{"formula": "CsBiF4", "sg": "R-3m", "case": "+0.75% shear strain between [0001] and [1-100]", "xc": "r2SCAN", "theoretical bandgap [eV]": 5.16}
{"formula": "InGa₂N₃", "sg": "No. 156", "case": "+3% biaxial strain in the (0001) plane", "xc": "PBEsol", "cell parameter a [angstrom]": 3.392, "cell length c [angstrom]": 15.95, "mass per unit volume [g cm⁻³]": 6.191, "⟨d_NN⟩ [angstrom]": 1.995, "shortest In–neighbor distance in the first coordination shell [angstrom]": 2.107, "largest In–ligand distance in the first coordination shell [angstrom]": 2.184}
{"formula": "CuGaAsBr", "sg": "No. 24", "case": "-1.5% uniaxial strain along [100]", "xc": "PBE", "average transverse strain [%]": 0.555}
{"formula": "BaAl₂SnO₆", "sg": "No. 155", "xc": "MACE-MPA-0+D3(BJ) (machine-learned potential)", "volume [Å^3/atom]": 11.4}
{"formula": "Hf₃Zr₅N₈", "sg": "No. 156", "xc": "r2SCAN", "volume [Å^3/atom]": 11.9}
{"formula": "Hf₂TiVN₄", "sg": "No. 10", "xc": "HSEsol", "net magnetization [μB/atom]": 0.04}
{"formula": "Ni₆MgAlC₂", "sg": "No. 123", "case": "+3% biaxial strain in the (001) plane", "xc": "LAK", "average DOS within approximately ±0.2 eV of the Fermi level [states/eV per atom]": 0.547}
{"formula": "Ba₃TiO₅", "sg": "No. 140", "xc": "PBEsol", "remark": "doubtful", "orientationally averaged effective hole mass (harmonic average) [m₀]": 1.307}
{"formula": "thortveitite-type In₂Si₂O₇", "case": "-1.5% biaxial strain in the (100) plane", "xc": "LDA", "electron band mass [m₀]": 0.37}
{"formula": "AuNbCGe", "sg": "R3m", "xc": "RPBE", "average DOS within approximately ±0.2 eV of the Fermi level [states/eV per atom]": 0.423, "average Fermi velocity [10⁵ m/s]": 5.151}
{"formula": "GaAs", "case": "+1.5% uniaxial strain along [110]", "xc": "PBE", "strain-induced change in total energy [meV atom⁻¹]": 1.584, "uniaxial stress (+ tensile, − compressive) [GPa]": 1.469}
{"formula": "WMoSe2Te2", "sg": "P3m1", "xc": "HSE06", "theoretical minimum direct band gap [eV]": 1.684}